Calculated properties

PtAl2 (Fm-3m), fluorite-type structure, under a constant hydrostatic tension of 2 GPa, in tension along [111], other stresses relaxed, stress and strain counted from the hydrostatic state by DFT-r2SCAN → length of the most stretched Pt–Al bond at 0% tensile strain 2.567 Å, length of the most stretched Pt–Al bond at 1% tensile strain 2.579 Å, length of the most stretched Pt–Al bond at 2.5% tensile strain 2.599 Å, length of the most stretched Pt–Al bond at 5% tensile strain 2.634 Å, length of the most stretched Pt–Al bond at 7.5% tensile strain 2.673 Å, length of the most stretched Pt–Al bond at 10% tensile strain 2.713 Å